Computed values

Formula; Space group; System; Functional; Remark; Result; measured
ZnTe; F-43m; (110) surface, 10.9 Å film; DFT (PBEsol); -; electron affinity 3.62 eV; ZnTe (zincblende, F-43m): electron affinity 3.53 eV (300 K)
AlCoFe₂(110) surface; P4/mmm, tetragonal; 5.8 Å thick film; DFT (PBEsol); -; "density of states within about 0.2 eV of the Fermi level 1.095 states/eV per atom; spin polarisation near the Fermi level -52.12 %; largest spin moment on one atom 2.453 μB"; -
AlYN₂(112̄0) surface; P3m1, trigonal; 5.2 Å thick film; DFT (PBEsol); -; ionization energy 3.82 eV; -
PdAuSn8; C222; (010) surface, 17.6 Å film; DFT (PBE); -; surface energy 0.35 J/m²; -
PbCdSSe; R3m, rhombohedral; neutral vacant S site, 28-atom simulation cell, with respect to the elemental phases; TPSS; doubtful: it includes the strain energy of another functional's geometry; formation energy 2.20 eV; -
CuGaAsCl; Cc; (010) surface, 11.8 Å film; PBE+D4; -; ionization energy 4.66 eV; -
Cu₂SrO₃(100) surface; Pmmn, orthorhombic; 3.9 Å thick film; DFT (PBEsol); -; work function 4.54 eV; -
NbTaTi₂Si₂Ge₂; Pmm2, orthorhombic; -; BLYP; doubtful: it includes the strain energy of another functional's geometry; energy of mixing from TiNbSiGe and TiTaSiGe in the Pmmn structure -0.218 meV/atom; -
PdCoFe₂; P4/mmm, tetragonal; -; EAM (force field); -; lowest optical phonon at the zone centre (negative if imaginary) 126.8 cm⁻¹; -
Al₂NiPt(100) surface; Pmn2₁, orthorhombic; 4.1 Å thick film; DFT (PBE); -; "mean distance to the nearest neighbour 2.488 Å; distance between the film's outermost nuclei 2.120 Å; shortest distance between two atoms 2.449 Å"; -
SrCaZnN2; Cmcm; -; MACE-MPA-0 (machine-learned potential); -; "shear modulus (Hill average) 35.43 GPa; Young's modulus (Hill average) 91.21 GPa; highest zone-centre vibration of the computed cell 660.4 cm⁻¹; energy of mixing from Ca2ZnN2 and Sr2ZnN2 in the I4/mmm structure 27.78 meV/atom; Poisson's ratio (Hill average) 0.287; longitudinal speed of sound in a polycrystal 5.381 km/s"; -
RhIr₃; C2/m, monoclinic; -; PET-OMAD-S (machine-learned potential); -; volume 13.9 Å³ per atom; -
AlGa₂In₂P₅; R3m, rhombohedral; -; DFT (PBEsol); -; electron effective mass 0.10 electron masses; -
α-CsCl; Pm-3m; Se substituting for Cl, 1 in 16; DFT (PBE); -; "net spin moment of the cell 1 μB; largest spin moment on one atom 0.486 μB"; -
GeSi₃C₃Sn; R3m, rhombohedral; neutral vacant Si site (site 3 of 3), 32-atom supercell; DFT (PBEsol); -; density of states within about 0.4 eV of the Fermi level 0.140 states/eV per atom; -
CuSe; P63/mmc; -; SevenNet-0 (machine-learned potential); -; formation energy -0.08 eV per atom; CuSe (α, P63/mmc): formation enthalpy -39.5 kJ/mol, or -0.205 eV/atom (298.15 K, direct synthesis calorimetry)
SiSn; P3m1, trigonal; -; HSE06@PBE; -; theoretical smallest direct gap 1.050 eV; -
TaTiSi₂; P6̄m2, hexagonal; neutral vacant Si site, 36-atom supercell; DFT (PBEsol); -; density of states within about 0.4 eV of the Fermi level 0.582 states/eV per atom; -
Mo₂AlKO₈(101̄0) surface; P3̄m1, trigonal; 4.9 Å thick film; DFT (r2SCAN); -; ionization energy 6.52 eV; -
Ge₃Si₇; R3m, rhombohedral; -; DFT (PBEsol); -; "lattice constant a 3.889 Å; lattice constant c 47.60 Å"; -
NiSi₂(111) surface; Fm3̄m, cubic; 12.4 Å thick film; DFT (PBEsol); -; density of states within about 0.2 eV of the Fermi level 0.316 states/eV per atom; -
SnNiCuAg; Pmm2, orthorhombic; In-on-Sn substitution (site 2 of 2), 25% In-doped; DFT (LDA); -; density of states within about 0.4 eV of the Fermi level 0.440 states/eV per atom; -
TaSiC2; R3m; neutral C vacancy (next to 3 Si and 1 Ta), 28-atom cell, from the pure elements; DFT (PBE); doubtful: it includes the strain energy of another functional's geometry; formation energy 1.55 eV; -
AlGa₂ScO₆; R3, rhombohedral; neutral Al-on-Sc antisite, 40-atom simulation cell, with respect to the elemental phases; rev-vdW-DF2; doubtful: it includes the strain energy of another functional's geometry; formation energy 1.12 eV; -
L10 MnNi; -; -; DFT (PBE); -; magnetic moment 2.20 μB per atom; -
CSi7; P3m1; (11-20) surface, 7.3 Å film; DFT (PBEsol); -; electron affinity 4.54 eV; -
ZnMgO₂; P4/mmm, tetragonal; -; HSE06@PBE; -; theoretical band gap 3.26 eV; Mg0.5Zn0.5O (alloy): band gap 4.5 eV (film, metastable solid solution)
chalcopyrite CdSiAs2; I-42d; -; PBE+D3; -; theoretical band gap 0.54 eV; band gap 1.6 eV
Os₂Ru₂GeSn₃; P1, triclinic; -; DFT (PBE); -; energy of mixing from Ru4GeSn3 and Os4GeSn3 in the R3 structure -6.534 meV/atom; -
Zr₂Hf₂C₃N; R3̄m, rhombohedral; Pb-on-Hf substitution, 1/8 substitution; DFT (r2SCAN); -; substitution energy 7.76 eV; -
Al₂Bi₂Cu₂S₃Cl₈; P6₃/m, hexagonal; Sn-on-Bi substitution, 1/4 substitution; DFT (LDA); doubtful: it includes the strain energy of another functional's geometry; substitution energy 0.11 eV; -
TiSi; -; thin (010)-oriented layer, thickness of about 13 Å, with substitution of the outermost Ti by Ta; PW91; -; theoretical band gap 0.00 eV; -